Ba4Ta2O9 [P63/m], S substituting for O (5-fold site), 1 in 18 | HSE | unit cell dimension a 6.220 Å | cell length c 16.11 Å | mean distance between the dopant and its 2 nearest neighbours 2.657 Å | relative change in mean atomic volume 2.022 %
FeNb2S6, neutral sulfur vacancy (VS) (site 1 of 3) in a sheet, simulation box of 27 atoms | r²SCAN | DOS within ~0.4 eV of E_F 0.271 states/eV per atom | degree of spin polarisation around E_F -19.11 % | M_tot per cell 7.994 Bohr magnetons | maximum spin magnetic moment on a single atom 3.173 Bohr magnetons
Ba3SrTaNbO9 [P3m1] | DFT-LDA | computed electronic band gap 3.10 eV
Mg3RhAg2 [P4/mmm], (110) surface, 11.2 Å film | r²SCAN | computed electronic band gap 0.00 eV
Tl2Cu2ZrS4(010) [C2/m], 5.6 Å slab | PET-MAD-S 1.6 (machine-learned potential) | surface energy 0.48 J/m2
La2ScGe2, (100) film, about 8 Å thick (on the ordered crystal's own axes), with Y for the outermost La | MS0 | DOS within ~0.2 eV of E_F 1.096 states/eV per atom
Ba2Au2Sn [Immm], (100) surface, 7.1 Å film | DFT-LDA | surface energy 0.93 J/m2
LuFeNO [P4/mmm] | PET-OMat-S (machine-learned potential) (remark: without LO-TO splitting) | maximum zone-center phonon frequency (no LO-TO splitting) 512 cm-1
AuCuNi3Sn2 [Cm], (010) surface, 9.8 Å film | GGA-PBEsol | computed electronic band gap 0.00 eV
PoSe3(001) [Im-3m], 17.6 Å slab | WC (remark: doubtful: it includes the strain energy of another functional's geometry) | surface energy 0.39 J/m2
Pb8S7Se [Cmmm], Sn substituting for Pb (site 4 of 4), 12.5% Sn | DD-RSH-CAM | computed largest energy gap near the Fermi level 0.351 eV | computed HOMO-LUMO gap 0.351 eV
Hf2ZrO [C2] | LAK | DOS within ~0.4 eV of E_F 0.505 states/eV per atom
BaNiSn(001) [P213], 10.3 Å slab | GGA-PBEsol | DOS within ~0.2 eV of E_F 0.648 states/eV per atom
ordered Cd0.5Zn0.5Se0.5Te0.5 [P1], neutral zinc vacancy (VZn) (site 1 of 4), relative to the pure elements, supercell of 32 atoms | GGA-PBEsol | defect formation energy 2.17 eV
Al2Se5 [C2/m] | r²SCAN (remark: doubtful: it includes the strain energy of another functional's geometry) | formation energy -0.68 eV atom⁻¹
YAgSSe [P21] | HSE | computed largest energy gap near the Fermi level 1.938 eV | computed HOMO-LUMO gap 1.938 eV